DFT results

Task: estimate the r2SCAN result for ZnCoCa2O2S2 in No. 156.
Answer: strong-absorption onset (α = 10 μm⁻¹) 3.660 eV, reflectance at 589 nm 14.97 %, index of refraction at 589 nm 2.252, optical extinction coefficient at a wavelength of 589 nm 0.138, index of refraction at 193 nm 2.554 and optical extinction coefficient at a wavelength of 193 nm 1.327

Task: estimate the MVS result for Pb5SrTe6 in No. 12.
Answer: calculated band-gap energy 1.68 eV

Q: What does r2SCAN+rVV10 give for VAu3 in Pm-3m?
A: The D(E) averaged from about 0.2 eV below to about 0.2 eV above EF is 0.736 states/eV per atom, the average vF is 3.322 10⁵ m/s, the electron spin polarization in an energy window around EF is 45.34 % and the largest single-site spin moment (m_max) is 2.669 μ_B.

Q: What does r2SCAN give for Pd3Co in No. 166 (at 5 GPa)?
A: The average volume per atom is 13.7 Å3/atom.